Computed values

With DFT (r2SCAN), we obtain for an O atom (bonded to 2 In, 1 Ga and 1 Zn at 1.87 to 2.57 Å) in amorphous phase of In-Ga-Zn-O with 3:1:2 cation stoichiometry (defect-free, quenched sample 7) (remark: such values missed their lab check; a learned potential made the glass; the sign means little, as η is near 1) a nuclear quadrupole coupling constant C_Q of ¹⁷O of -2.60 MHz and a η (EFG) of 0.97.
Calculations on the band of the rock of SbH2 bonded to Ge (one mode per cell) at the reacting site after the step SbH3(g) → SbH2* + H* (at the two atoms of one dimer (bare Ge and bare Ge)) on otherwise hydrogen-saturated 2×1 silicon (001) surface (2.4 nm² cell) with rev-vdW-DF2 (remark: not checked against measurements; the product may have lower forms) yield an infrared intensity I⊥ (per cell, field perpendicular to the surface plane) of 1.1 km/mol.
Calculations on Ni-substituted polar orthorhombic Hf0.5Zr0.5O2 with Ni on 9.38% of cation sites and 4.69% of the O sites vacant to compensate it (stress-free, one quasi-random Zr15Hf14Ni3O61 cell) with DFT (LDA) (remark: not checked against measurements) yield a unit-cell edge length a of 5.158 angstrom, a unit-cell edge b of 4.986 angstrom and a cell parameter c of 5.011 angstrom.
Calculations on polar orthorhombic (Pca21) ZrO2 with Pb on 3.12% of the cation sites and compensating vacancies on 1.56% of the O sites (stress-free, one quasi-random Zr31PbO63 cell, single domain, axis 1 the long one and 3 along the polarization as counted from fluorite) with hybrid DFT (HSE06) (remark: not checked against measurements) yield a stiffness coefficient C11 of 333 GPa, a stiffness coefficient C22 of 372 GPa, a stiffness coefficient C33 of 374 GPa, a stiffness coefficient C23 of 121 GPa, a stiffness coefficient C13 of 93 GPa and a stiffness coefficient C12 of 123 GPa.